Calculated properties

hexagonal WC [P-6m2], Cl in an interstitial position (Cl(i)), Cl pushes one C aside and takes its lattice position, Cl2 atmosphere at 1 bar, barring compound formation by RPBE on rescaled r2SCAN geometries (remark: not checked against measurements; the small cell strains the interstitial, raising its energy) -> log10 of the chlorine solubility (atoms per host atom) at 100 °C -123.7, log10 of the chlorine solubility (atoms per host atom) at 400 °C -70.6, log10 of the chlorine solubility (atoms per host atom) at 800 °C -45.9